Calculated properties

rev-vdW-DF2 run on adsorbed CH3CHC on the Al-terminated γ-TiAl(110) surface finished: net QTAIM charge on the adsorbate = -2.02 e, Δφ on adsorption at 1.37 nm² per adsorbate = -0.11 eV, harmonic ν_max of the adsorbate = 2997 1/cm